Simulation summary

Crystal; Space group; Case; Functional; Remark; Result
bare (0001)-oriented rhenium surface; -; ordered monolayer of the carboxylic acid C9H18O2 (R-COOH → RCOO* + ½ H2, R = octyl); rev-vdW-DF2; this kind of calculation missed its lab check; most stable coverage by energy per molecule (among 3.81, 4.36 and 5.08) 4.36 molecules/nm²
amorphous oxide with a metal composition of In:Ga:Zn = 2:3:1; -; O atom (neighbours Zn at 1.89 Å (which has 4 O), In at 2.04 Å (4 O), In at 2.20 Å (6 O)), defect-free, quenched sample 3; r2SCAN ΔSCF; "not checked against measurements; a learned potential made the glass"; O 1s binding energy relative to the average for oxygen in the defect-free film -0.83 eV
Be and Ge co-doped wurtzite GaN (12.5% and 12.5% of cation sites, respectively); -; stress-free, one quasi-random Ga36Be6Ge6N48 cell, uniform polarization reversal through the layered hexagonal structure; LDA; not checked against measurements; "energy barrier to polarisation reversal, ΔE_b 452.3 meV per formula unit; energy of the switched state relative to the initial state, with the dopant sites unchanged 1.2 meV per formula unit; P_s = ΔP/2 along the c axis 140.6 μC cm⁻²"
NiSi₂ (nickel disilicide); Fm3̄m; fluorite-type structure, in tension along [110], other stresses relaxed; RPBE; "not checked against measurements; in r2SCAN an instability sets in before the peak"; engineering strain corresponding to the ideal tensile strength 22.5 %
(101) surface of α-cristobalite SiO₂ with 4.9 Q³ silanols/nm²; -; band of the antisymmetric Si-O stretch of O bonded to two Si (one mode per cell) at the reacting site after the step O-H* + SiMe3(NC4H8) → O-SiMe2(NC4H8)* + CH4, 1.6 nm² cell; PBEsol; "not checked against measurements; the product may have lower forms; rough, from few k-points"; absolute IR intensity A per cell (E ∥ surface, both directions summed) 130 km/mol
tetragonal barium titanium oxide; P4mm; Sr incorporated on the Ti sublattice (SrTi), with the pure elements as reservoirs; HSE06; "the perfect host is probably unstable at 0 K; a hybrid suits this metal reservoir poorly; not checked against measurements"; "midgap formation energy 4.95 eV; thermodynamically stable charge state at E_F = E_VBM + E_g/2 -2 e; ΔE_f(q = 0) with the Fermi energy at the VBM 6.83 eV; ΔE_f(q = -2) with the Fermi energy at the VBM 8.29 eV"
a free-standing (100) film of 6 cation layers cut from polar orthorhombic (Pca21) ZrO2; -; polar axis c, 1×2 cell, bare, doped with 1 La for Zr and 1 F for O per 51 Å² cell, dopants in the outermost cation layer; one-shot HSE06 on r2SCAN+rVV10 orbitals and geometries; "the same calculation in r2SCAN+rVV10 missed its lab check; the doped film is only metastable"; dopant segregation energy (mid-film reference, negative when segregation is favored) -2.067 eV per La
slab model of the orthorhombic Pca21 ZrO₂ (011) surface (free-standing, 8 cation layers); -; polar axis c, with 1 × (3 O replaced by 2 N) on each face per 38 Å² cell; PBEsol on r2SCAN+rVV10 geometries; "not checked against measurements; includes the effect of the field from its faces' net charge; the bare film is only metastable"; energy of the substituted film plus released H₂O minus that of the bare film plus consumed NH₃, per 3 O replaced by 2 N 3.687 eV